| compound | functional | electron barrier from the first layer into the second [eV] | hole barrier from the first layer into the second [eV] | theoretical first layer's gap [eV] | theoretical second layer's gap [eV] |
|---|---|---|---|---|---|
| In0.4375Al0.5625As–In0.5625Al0.4375As heterointerface, coherently strained to (001)-oriented In0.375Ga0.625As | HSE06 + spin-orbit coupling | -0.179 | -0.109 | 1.608 | 1.320 |
| InAs0.0625P0.9375/InAs0.625P0.375 on InP(001) | HSE06 + spin-orbit coupling | -0.265 | -0.347 | 1.309 | 0.697 |
| AlAs–InP heterointerface, coherently strained to (001)-oriented In0.8125Al0.1875P | HSE06 + spin-orbit coupling | -0.312 | -0.049 | 1.766 | 1.405 |
| Si0.0625Ge0.9375/Si0.21875Ge0.78125 on Si0.0625Ge0.9375(110) | HSE06 + spin-orbit coupling | -0.014 | 0.107 | 0.782 | 0.876 |